1. Na2Li2IrO4 (C2/m), (001) surface, 18.0 Å film: r²SCAN+rVV10 work function φ 2.62 eV
2. FePdSb₄ (010) (P2₁/c), 9.5-Å-thick slab: TM (remark: doubtful: the cells may differ in a second way, such as a distortion that only some of them made, so their differences needn't come from the stated change) work function φ 4.38 eV
3. Mn₂AlSi (P4/mmm): PBEsol+DMFT calculated Eg 0.00 eV
4. Sr2AlPbBi4 (Pmma): DFT (r2SCAN) calculated Eg 0.00 eV
5. CSiO4 (P21), Al substituting for C, 1 in 4: SCAN calculated widest gap in the density of states around EF 6.540 eV, calculated energy gap between occupied and unoccupied states 0.000 eV
6. LuS₂ (C2/m): DFT (r2SCAN) volume 21.6 Å3/atom
7. LuVO₃ (100) (Pnma), 11.1-Å-thick slab: HSEsol total magnetic moment per atom 0.40 μB per atom
8. GaAl₂AsSb₂ (I-4m2), Si-for-Ga substitution, 1 of 5 replaced: hybrid DFT (HSE06) (remark: doubtful: it includes the strain energy of another functional's geometry) ΔE_sub 1.83 eV